PBEsol gives CaZnAl (F-43m) a theoretical density of 3.171 g/cm^3, an average nearest-neighbor distance of 2.824 Å, an a of 6.522 Å and a mean distance between the aluminum site and the 4 closest atoms of 2.824 Å.

r²SCAN predicts that BaLa2Se4 (Fd-3m) has a theoretical density of 4.575 g/cm^3, an average nearest-neighbor distance of 3.042 Å, an a of 12.85 Å and a mean distance between the barium site and the 4 closest atoms of 3.124 Å.

HSE06 gives cubic antiperovskite Li₃SeF a theoretical density of 3.181 g/cm^3, an average nearest-neighbor distance of 2.143 Å, an a of 3.958 Å and a mean distance between the lithium site and the 2 closest atoms of 1.979 Å.

r²SCAN predicts that Zn₃Cu₂Sc₃ (P6̄2m) has a theoretical density of 5.547 g/cm^3, an average nearest-neighbor distance of 2.664 Å and a mean distance between the copper site and the 9 closest atoms of 2.677 Å.

r²SCAN predicts that Ti₃B₂ (P4/mbm) has a theoretical density of 4.674 g/cm^3, an average nearest-neighbor distance of 2.163 Å, an a of 6.042 Å, a c lattice constant of 3.216 Å and a mean first-shell distance at the Ti site of 2.532 Å.

PBEsol predicts that Sn₂Cu (Pnnm) has a theoretical density of 7.664 g/cm^3, an average nearest-neighbor distance of 2.600 Å, an a of 5.399 Å, a b-axis lattice constant of 6.847 Å, a c lattice constant of 3.528 Å and a mean distance between the copper site and the 6 closest atoms of 2.620 Å.

r²SCAN predicts that IrPb₂O₃ (Immm) has a theoretical density of 11.43 g/cm^3, an average nearest-neighbor distance of 2.152 Å, a b-axis lattice constant of 3.824 Å, a c lattice constant of 13.01 Å and a mean distance between the lead site and the 7 closest atoms of 2.680 Å.

r²SCAN predicts that Mo₂LaC₂ (I4/mmm) has a theoretical density of 7.766 g/cm^3, an average nearest-neighbor distance of 2.387 Å and an average nearest-neighbor distance around Mo (CN = 4) of 2.231 Å.